{"formula": "Ga1 Li2 Sc1", "sg": "F-43m, #216", "xc": "r2SCAN", "computed E_gap [eV]": 0.00}
{"formula": "Ga2 O6 Ti1 Zn1", "sg": "P63mc, #186", "xc": "r2SCAN", "volume [Å3/atom]": 10.6}
{"formula": "Ca3 Ru1", "sg": "R-3m, #166", "xc": "r2SCAN", "volume [Å3/atom]": 35.8}
{"formula": "Be2 K1 O5 Ta1", "sg": "R3m, #160", "xc": "r2SCAN", "shear elastic modulus [GPa]": 86, "E-modulus [GPa]": 216}
{"formula": "Ca1 H18 Ru3 Sr5", "sg": "Imm2, #44", "xc": "r2SCAN", "K0 [GPa]": 54}
{"formula": "Au5 Be1 Sb3 V1", "sg": "C2/m, #12", "xc": "r2SCAN+rVV10", "magnetic moment per atom [μB/atom]": 0.00}
{"formula": "Ga1 Sn1 Ti1", "sg": "Cmmm, #65", "case": "non-spin-polarized", "xc": "r2SCAN", "volume [Å3/atom]": 20.2}
{"formula": "Ga1 O4 Sc2", "sg": "P21/c, #14", "xc": "r2SCAN", "ΔHf [eV/atom]": -3.18}
{"formula": "Ca1 Mn1 O3", "sg": "Cmcm, #63", "case": "(131)-oriented surface", "xc": "r2SCAN", "surface energy σ [J m⁻²]": 1.26}
{"formula": "LaTcO2N", "sg": "Pnma", "xc": "HSE06", "computed E_gap [eV]": 1.30}
{"formula": "Cu2 Mn1 O8 P2", "sg": "P-1, #2", "xc": "r2SCAN+U", "computed E_gap [eV]": 1.26}
{"formula": "β1-Cu3Al", "sg": "Fm-3m, #225", "xc": "r2SCAN", "shear elastic modulus [GPa]": 43}